Simulation summary

Compound, Space group, System, Functional, Remark, Result
hexagonal V2AlN, "P63/mmc, hexagonal", "neutral Al_V, 32-atom cell", MS-B86bl, -, DOS near E_F (about ±0.4 eV) 0.666 states/eV per atom
monoclinic Y3Zn4Al7, "C2/m, monoclinic", "Mg_Zn (9-fold site), 1 in 12", BEEF-vdW, -, DOS near E_F (about ±0.4 eV) 0.364 states/eV per atom
Hf2ZrIrN, Cmcm, -, GGA-PBEsol, -, DOS near E_F (about ±0.4 eV) 0.536 states/eV per atom
tetragonal Ir3RhAl4, "I4/mmm, tetragonal", -, HSE12, -, DOS near E_F (about ±0.4 eV) 0.206 states/eV per atom
Mo2RhCo, P4/mmm, -, HSE, -, DOS near E_F (about ±0.4 eV) 0.431 states/eV per atom
Hf2Zr2WC5, R3m, "Ti substituting for Hf (site 2 of 2), 25% Ti", r²SCAN, -, DOS near E_F (about ±0.4 eV) 0.210 states/eV per atom
trigonal HfZrAsP, "P-3m1, trigonal", "Y_Hf, 1 in 8", HSE, -, DOS near E_F (about ±0.4 eV) 0.227 states/eV per atom
Ir13AuRh2, C2, far pair, vdW-DF, -, DOS near E_F (about ±0.4 eV) 1.014 states/eV per atom
K2NiF4-type Sr2RuO4, -, -, HISS, -, DOS near E_F (about ±0.4 eV) 0.318 states/eV per atom
Y8PtSe3S4, R-3m, "neutral H interstitial, 32-atom cell", r2SCAN+SOC, -, DOS near E_F (about ±0.4 eV) 0.401 states/eV per atom
cubic Ta6GaSb, "Pm-3, cubic", -, r²SCAN, -, DOS near E_F (about ±0.4 eV) 0.921 states/eV per atom
Hf4SnC2As, P-6m2, "neutral Sn interstitial, 32-atom cell", MS0, "doubtful: the average over energy may be far from the value at the Fermi level itself, and can even change the other way", DOS near E_F (about ±0.4 eV) 0.341 states/eV per atom
tetragonal CuAuO2, "I4122, tetragonal", "Pb_Au, 1 in 8", rev-vdW-DF2, -, DOS near E_F (about ±0.4 eV) 0.443 states/eV per atom
orthorhombic AuAg2, "Fddd, orthorhombic", "Cu_Ag (next to 8 Ag and 4 Au), 1 in 16", HSE, -, DOS near E_F (about ±0.4 eV) 0.241 states/eV per atom
trigonal TaSn4Se10, "P-3m1, trigonal", -, optB88-vdW, doubtful: the cell's symmetry or starting geometry may have kept it from a lower structure, DOS near E_F (about ±0.4 eV) 0.202 states/eV per atom
Co3Ag4Cu5, P3m1, "Cd substituting for Cu (site 2 of 5), 20% Cd", TM, -, DOS near E_F (about ±0.4 eV) 0.534 states/eV per atom; degree of spin polarisation around E_F -45.55 %; highest spin magnetic moment among all atomic sites 1.783 Bohr magnetons
delta′-Ti2N, -, "Na_Ti, 1 in 20", GGA-PBEsol, -, DOS near E_F (about ±0.4 eV) 0.542 states/eV per atom
monoclinic Sr3Ga3Al2, "P21/m, monoclinic", "neutral Sr_i, 32-atom cell", HSE, -, DOS near E_F (about ±0.4 eV) 0.256 states/eV per atom
rhombohedral Hf2CSe, "R3m, rhombohedral", "Mo_Hf (site 1 of 2), 1 in 14", r²SCAN, -, DOS near E_F (about ±0.4 eV) 0.237 states/eV per atom
cubic VMo, "Fd-3m, cubic", "neutral v_V, 32-atom cell", HISS, -, DOS near E_F (about ±0.4 eV) 0.678 states/eV per atom
hexagonal LaPtAs, "P63/mmc, hexagonal", -, r²SCAN, -, DOS near E_F (about ±0.4 eV) 0.310 states/eV per atom
monoclinic Zr4AlGe7, "C2, monoclinic", "neutral Al_Ge (site 2 of 5), 48-atom cell", GGA-PBEsol, doubtful: it relaxed to a cell whose proportions differ from the given one's by over 8%, DOS near E_F (about ±0.4 eV) 0.235 states/eV per atom
monoclinic ScSbS2, "C2/c, monoclinic", -, r²SCAN, -, DOS near E_F (about ±0.4 eV) 0.152 states/eV per atom; maximum zone-centre vibrational frequency of the computational cell 355.9 1/cm
trigonal TaWS2Te2, "P3m1, trigonal", -, optB88-vdW, "doubtful: the average over energy may be far from the value at the Fermi level itself, and can even change the other way", DOS near E_F (about ±0.4 eV) 0.491 states/eV per atom
La2CuSi, R3m, -, HSE, -, DOS near E_F (about ±0.4 eV) 0.571 states/eV per atom
T′-La2CuO4, I4/mmm, "Cl substituting for O (4-fold site), 1 in 20", EV93, -, DOS near E_F (about ±0.4 eV) 0.106 states/eV per atom
hexagonal RbAmCO5, "P63/mmc, hexagonal", "neutral V_O (3-fold site), 48-atom cell", GGA-PBEsol, doubtful, DOS near E_F (about ±0.4 eV) 0.441 states/eV per atom; degree of spin polarisation around E_F 100 %
tetragonal Lu5ScAl2N, "I4mm, tetragonal", -, r2SCAN+SOC, -, DOS near E_F (about ±0.4 eV) 0.747 states/eV per atom; mixing energy relative to Sc6Al2N and Lu6Al2N in the Fm-3m structure 3.603 meV atom⁻¹
tetragonal Mg4GaSn3, "P4/mmm, tetragonal", "neutral V_Sn (site 1 of 2), 32-atom cell", HISS, doubtful, DOS near E_F (about ±0.4 eV) 0.363 states/eV per atom
cubic Ba2ScZrO6, "Fm-3m, cubic", -, r2SCAN+rVV10, -, DOS near E_F (about ±0.4 eV) 0.717 states/eV per atom
monoclinic TaW3S7Se, "Cm, monoclinic", "Sb_S (site 2 of 7), 1 in 14", r2SCAN+D3(BJ), -, DOS near E_F (about ±0.4 eV) 0.385 states/eV per atom
orthorhombic Pd6MgIn, "Cmmm, orthorhombic", -, GGA-PBEsol, -, DOS near E_F (about ±0.4 eV) 0.759 states/eV per atom; G_H 49.35 GPa; aggregate Young's modulus Y (VRH) 134.4 GPa; maximum zone-centre vibrational frequency of the computational cell 265.5 1/cm; mixing energy relative to Pd3In and Pd3Mg in the I4/mmm structure 3.844 meV atom⁻¹; Poisson's ratio ν_H in the Hill approximation 0.362